1. La2CrO4 (#139): DFT (LDA) net moment 0.33 μB/atom
2. Ca3ZrOsO7 (#107): r2SCAN+rVV10 net moment 0.16 μB/atom
3. Cr2PCl (#160): DFT-PBE net moment 2.00 μB/atom
4. SnCr3O7 (#11): PBE+U net moment 0.68 μB/atom
5. ordered Hf0.5Ti0.5VO4 (#44), biaxially strained by +1.6% in the (001) plane, cell otherwise fixed: LAK net moment 0.17 μB/atom
6. CoCuAl2 (P-6m2): DFT-PBE net moment 0.20 μB/atom
7. PbFe2HfO6 (R3): mBJ net moment 0.00 μB/atom
8. Fe3Si (Pm-3m): DFT-r2SCAN net moment 1.88 μB/atom; vs measured: Fe3Si (D0_3, Fm-3m): saturation moment per atom 1.27 μB (6.5 K, bulk, prepared at 800 C)